MACE-MPA-0 (machine-learned potential) run on TaNbSb2O10 (P1) finished: shear modulus (Hill average) = 73.80 GPa, Young's modulus (Hill average) = 183.3 GPa, highest zone-centre vibration of the computed cell = 892.9 cm⁻¹, energy of mixing from NbSbO5 and TaSbO5 in the Cc structure = 1.341 meV/atom, Poisson's ratio (Hill average) = 0.242, longitudinal speed of sound in a polycrystal = 5.763 km/s
Stillinger-Weber (force field) run on Cd3ZnSeSTe2 (Cm) finished: shear modulus (Hill average) = 26.21 GPa, Young's modulus (Hill average) = 67.62 GPa, highest zone-centre vibration of the computed cell = 384.7 cm⁻¹, energy of mixing from Cd3ZnSe2Te2 and Cd3ZnS2Te2 in the Cmm2 structure = 0.609 meV/atom, Poisson's ratio (Hill average) = 0.290, longitudinal speed of sound in a polycrystal = 3.980 km/s
PET-OMat-S (machine-learned potential) run on trigonal ordered Ta0.5Nb1.5Mo (P-3m1) finished: shear modulus (Hill average) = 30.84 GPa, Young's modulus (Hill average) = 87.98 GPa, highest zone-centre vibration of the computed cell = 231.6 cm⁻¹, energy of mixing from TaNb and NbMo in the Pm-3m structure = 8.082 meV/atom, Poisson's ratio (Hill average) = 0.426, longitudinal speed of sound in a polycrystal = 4.803 km/s
MACE-MPA-0 (machine-learned potential) run on Na2ClF (P4/mmm) finished: shear modulus (Hill average) = 17.08 GPa, Young's modulus (Hill average) = 42.24 GPa, energy of mixing from NaF and NaCl in the Fm-3m structure = 114.5 meV/atom, Poisson's ratio (Hill average) = 0.236, longitudinal speed of sound in a polycrystal = 4.766 km/s, transverse speed of sound in a polycrystal = 2.800 km/s
PBEsol run on Hg2TeS (P-4m2) (remark: doubtful) finished: shear modulus (Hill average) = 10.72 GPa, Young's modulus (Hill average) = 29.97 GPa, Poisson's ratio (Hill average) = 0.399, longitudinal speed of sound in a polycrystal = 2.855 km/s, transverse speed of sound in a polycrystal = 1.173 km/s, elastic Debye temperature = 127.3 K
SevenNet-0 (machine-learned potential) run on rhombohedral InScZnO4 (R3m) finished: shear modulus (Hill average) = 48.39 GPa, Young's modulus (Hill average) = 130.8 GPa, elastic constant C11 = 235.5 GPa, elastic constant C12 = 148.2 GPa, elastic constant C13 = 91.92 GPa, elastic constant C33 = 202.3 GPa
PBE run on tetragonal ordered Na0.5K0.5Cl (P4/mmm) finished: shear modulus (Hill average) = 10.97 GPa, Young's modulus (Hill average) = 27.74 GPa, elastic constant C11 = 33.23 GPa, elastic constant C12 = 17.78 GPa, elastic constant C13 = 7.68 GPa, elastic constant C33 = 43.53 GPa
PET-OMAD-S+D3(BJ) (machine-learned potential) run on trigonal YGaIn4N6 (P-3m1) finished: shear modulus (Hill average) = 87.20 GPa, Young's modulus (Hill average) = 225.6 GPa, elastic constant C11 = 299.1 GPa, elastic constant C12 = 144.4 GPa, elastic constant C13 = 103.7 GPa, elastic constant C33 = 335.2 GPa
rigid-ion Morse (force field) run on rhombohedral Ni2TiSnO6 (R3) finished: shear modulus (Hill average) = 77.53 GPa, Young's modulus (Hill average) = 201.2 GPa, elastic constant C11 = 317.5 GPa, elastic constant C12 = 127.7 GPa, elastic constant C13 = 88.20 GPa, elastic constant C33 = 259.9 GPa
PET-OMAD-S (machine-learned potential) run on D03 Mg3La finished: shear modulus (Hill average) = 17.32 GPa, Young's modulus (Hill average) = 44.52 GPa, elastic constant C11 = 45.56 GPa, elastic constant C12 = 29.05 GPa, elastic constant C44 = 28.30 GPa, Poisson's ratio (Hill average) = 0.285
PET-OMAD-S (machine-learned potential) run on tetragonal RhAuPb4 (I422) finished: shear modulus (Hill average) = 19.23 GPa, Young's modulus (Hill average) = 53.09 GPa, elastic constant C11 = 99.78 GPa, elastic constant C12 = 61.28 GPa, elastic constant C13 = 57.75 GPa, elastic constant C33 = 114.1 GPa
PET-OMAD-S+D3(BJ) (machine-learned potential) run on AlIn3AsSb3 (R3m) finished: shear modulus (Hill average) = 21.77 GPa, Young's modulus (Hill average) = 57.29 GPa, highest zone-centre vibration of the computed cell = 319.0 cm⁻¹, energy of mixing from Al4AsSb3 and In4AsSb3 in the P-43m structure = 4.283 meV/atom
SevenNet-l3i5 (machine-learned potential) run on cubic Li2CdCl4 (Fd-3m) finished: shear modulus (Hill average) = 10.77 GPa, Young's modulus (Hill average) = 28.80 GPa, elastic constant C11 = 36.66 GPa, elastic constant C12 = 25.88 GPa, elastic constant C44 = 17.07 GPa, highest zone-centre vibration of the computed cell = 299.1 cm⁻¹
MACE-MPA-0 (machine-learned potential) run on orthorhombic Co2NiCu2 (Immm) finished: shear modulus (Hill average) = 72.33 GPa, Young's modulus (Hill average) = 188.5 GPa, Poisson's ratio (Hill average) = 0.303, longitudinal speed of sound in a polycrystal = 5.367 km/s, transverse speed of sound in a polycrystal = 2.852 km/s, elastic Debye temperature = 422.3 K
PBE run on tetragonal Sr2SnBiP2 (P4mm) finished: shear modulus (Hill average) = 21.83 GPa, Young's modulus (Hill average) = 55.71 GPa, elastic constant C11 = 70.24 GPa, elastic constant C12 = 41.82 GPa, elastic constant C13 = 14.04 GPa, elastic constant C33 = 92.55 GPa
PBE run on trigonal K2TiF6 (P-3m1) finished: shear modulus (Hill average) = 12.33 GPa, Young's modulus (Hill average) = 32.18 GPa, elastic constant C11 = 52.09 GPa, elastic constant C12 = 19.37 GPa, elastic constant C13 = 14.40 GPa, elastic constant C33 = 48.26 GPa
PET-OMat-S (machine-learned potential) run on Ni3In2Bi2 (C2/m) finished: shear modulus (Hill average) = 33.09 GPa, Young's modulus (Hill average) = 87.71 GPa, Poisson's ratio (Hill average) = 0.325, longitudinal speed of sound in a polycrystal = 3.580 km/s, transverse speed of sound in a polycrystal = 1.822 km/s, elastic Debye temperature = 225.4 K
GFN1-xTB (tight binding) run on cubic ordered AgBr0.75Cl0.25 (Pm-3m) finished: shear modulus (Hill average) = 9.60 GPa, Young's modulus (Hill average) = 27.21 GPa, energy of mixing from AgBr and AgCl in the Fm-3m structure = -4.794 meV/atom, Poisson's ratio (Hill average) = 0.417, longitudinal speed of sound in a polycrystal = 3.349 km/s, transverse speed of sound in a polycrystal = 1.263 km/s
r2SCAN run on tetragonal ZnAlInSe4 (I-4) finished: shear modulus (Hill average) = 22.69 GPa, Young's modulus (Hill average) = 57.30 GPa, elastic constant C11 = 59.06 GPa, elastic constant C12 = 35.17 GPa, elastic constant C13 = 28.71 GPa, elastic constant C33 = 59.42 GPa
PET-OMat-S (machine-learned potential) run on hexagonal TaV4WC6 (P-6) finished: shear modulus (Hill average) = 166.7 GPa, Young's modulus (Hill average) = 424.9 GPa, highest zone-centre vibration of the computed cell = 745.3 cm⁻¹, energy of mixing from V2WC3 and TaV2C3 in the P-62c structure = 0.458 meV/atom, Poisson's ratio (Hill average) = 0.275, longitudinal speed of sound in a polycrystal = 7.716 km/s
PET-OMAD-S (machine-learned potential) run on orthorhombic ordered WGe0.5Si1.5 (Amm2) finished: shear modulus (Hill average) = 161.3 GPa, Young's modulus (Hill average) = 384.4 GPa, Poisson's ratio (Hill average) = 0.192, longitudinal speed of sound in a polycrystal = 6.331 km/s, transverse speed of sound in a polycrystal = 3.910 km/s, elastic Debye temperature = 535.8 K
PBE run on cubic MgZnGa4O8 (F-43m) finished: shear modulus (Hill average) = 76.15 GPa, Young's modulus (Hill average) = 198.0 GPa, energy of mixing from MgGa2O4 and ZnGa2O4 in the Fd-3m structure = -1.526 meV/atom, Poisson's ratio (Hill average) = 0.300, longitudinal speed of sound in a polycrystal = 6.999 km/s, transverse speed of sound in a polycrystal = 3.739 km/s
PET-OMat-S (machine-learned potential) run on Fe2CoPt3Ni2 (R3m) finished: shear modulus (Hill average) = 81.75 GPa, Young's modulus (Hill average) = 216.1 GPa, elastic constant C11 = 351.5 GPa, elastic constant C12 = 149.5 GPa, elastic constant C13 = 121.5 GPa, elastic constant C33 = 333.6 GPa
MACE-MPA-0 (machine-learned potential) run on rhombohedral GaVC2 (R3m) finished: shear modulus (Hill average) = 59.93 GPa, Young's modulus (Hill average) = 160.2 GPa, elastic constant C11 = 271.5 GPa, elastic constant C12 = 126.1 GPa, elastic constant C13 = 98.50 GPa, elastic constant C33 = 279.0 GPa